Calculations on nitrogen outdiffusion at silicon-terminated tetragonal MoSi2(112) (1.2 N atoms/nm², from its most stable site 2.15 to 4.3 Å deep to that up to 2.15 Å deep) with RPBE on rescaled rev-vdW-DF2 geometries (remark: not checked against measurements; not the effective barrier, as the route passes a lower minimum that would trap the atom) yield an energy of the saddle point relative to the starting site (without zero-point energy) of 0.34 eV.
With DD-PBE0 on HSE06 geometries, we obtain for an interstitial Rh atom (Rh_i) in monoclinic hafnia (charge 0, spin 1/2, about C1 symmetry, nucleus: Rh with 5 O at 2.11 to 2.44 Å and 2 Hf at 2.46 to 2.52 Å, part of the defect and with the most spin) (remark: transition-metal guests' couplings missed their lab check; this charge is never the stable one; the orbital term is left out, and may be large) an isotropic ¹⁰³Rh hyperfine coupling a of 107 MHz and an axial ¹⁰³Rh hyperfine coupling b (A∥ = a + 2b) of 24.5 MHz.
Calculations on Ru(acac)2(CO)2 adsorbed on Ru(10-11) (acac: acetylacetonate) with optB88-vdW//rev-vdW-DF2 (remark: the same calculation in rev-vdW-DF2 missed its lab check) yield an adsorption energy (negative if bound) of -4.29 eV and a formation energy (against Ru(s), CH4(g), H2O(g) and H2(g)) of 9.49 eV.
Calculations on gaseous GeMe (name: methylgermanium) with binary-encounter-Bethe (BEB) theory on G0W0 levels//ωB97X-D3(BJ) (remark: this method missed its lab check) yield a peak total electron-impact ionization cross section of 7.86 Å².
With binary-encounter-Bethe (BEB) theory on G0W0 levels//ωB97X-D3(BJ), we obtain for gaseous InMe2(iPr) (name: isopropyldimethylindium) (remark: not checked against measurements) an electron-impact ionization rate coefficient (Maxwellian electrons, kT = 2 eV) of 6.7e-16 m³/s, an electron-impact ionization rate coefficient (Maxwellian electrons, kT = 3 eV) of 4.9e-15 m³/s, an electron-impact ionization rate coefficient (Maxwellian electrons, kT = 5 eV) of 3e-14 m³/s and an electron-impact ionization rate coefficient (Maxwellian electrons, kT = 10 eV) of 1.5e-13 m³/s.
Calculations on a C atom (bonded to 2 C and O, and to Ru of the surface; one of 2 alike) of intact adsorbed acetylacetone (enol) on RuAl(110) (clean surface) (coverage 1.00 per nm²) with r2SCAN ΔSCF on r2SCAN+rVV10 geometries (remark: not checked against measurements) yield a core-level C 1s binding-energy shift (relative to C bonded to O and 2 C in gaseous Hacac, C-O 1.25 Å, C-C 1.43 to 1.50 Å, after adding the adsorbate-free surface's work function) of -2.24 eV, an initial-state part of the C 1s shift (relative to C bonded to O and 2 C in gaseous Hacac, C-O 1.25 Å, C-C 1.43 to 1.50 Å, after adding the adsorbate-free surface's work function) of 0.78 eV and a final-state (screening) part of the C 1s shift (relative to C bonded to O and 2 C in gaseous Hacac, C-O 1.25 Å, C-C 1.43 to 1.50 Å, after adding the adsorbate-free surface's work function) of -3.02 eV.
With HISS, we obtain for N on O's site in anatase TiO2 (I41/amd) (net spin 1 μB at charge +4 and 2 μB at charge +3, in a metastable form at charge +4) (remark: it has rearranged away from the named sites; one charge is never the lowest (negative U); the carrier changes its orbital on the way; one vibration describes it poorly; the host also self-traps holes; from an extrapolated curve; such barriers missed their lab check, and real ones can be far lower) a classical capture barrier from the configuration-coordinate curves (hole capture at charge +3) of 0.00 eV and a Marcus capture barrier (hole capture at charge +3) of 0.04 eV.
With HSE06, we obtain for Ti on Al's site next to Y on Al's site in wurtzite AlN (P63mc) (charge -1, spin 1, about Cs symmetry) a net spin on all the Al atoms of 0.18 electrons, a net spin on all the N atoms of 0.26 electrons, a net spin on all the Ti atoms of 1.51 electrons and a net spin on all the Y atoms of 0.06 electrons.
With PW6B95-D3(BJ)//ωB97X-D3(BJ), we obtain for the product complex for the gas-phase protonolysis reaction Hf(CH3O)4 + PH3 → Hf(CH3O)3(PH2) + CH3OH (singlet) (remark: not checked against measurements) an enthalpy at 298 K relative to the separated reactants of 58.9 kJ/mol.
With HSE06, we obtain for Ta at the Ge position (TaGe) in rutile germania (in its lowest form at each charge) (remark: not checked against measurements) a transition level above valence band (+1/0) of 3.66 eV, a pressure coefficient of the transition level's height above the valence band (+1/0) of 4 meV/GPa and a pressure coefficient of the transition level's depth below the conduction band (+1/0) of 48 meV/GPa.
With r²SCAN, we obtain for an interstitial Mo atom (Mo_i) in dinickel silicide (No. 62) (remark: not checked against measurements; it pushes an atom of Ni off its site) a solution energy (against bulk Mo) of 3.89 eV.
With ωB97X-D3(BJ), we obtain for the complex of TiHF3 with GeH3F formed when TiF4 and GeH4 exchange ligands in the gas phase (singlet) a Ge-F distance (bond that the reaction forms) of 1.80 Å and a Ge-F Mayer bond order (bond that the reaction forms) of 0.70.